Simulation summary

1. PdPtAuCu₂ (No. 8), at 5 gigapascals: GGA-PBEsol density of states within about 0.2 eV of the Fermi level 0.450 states/eV per atom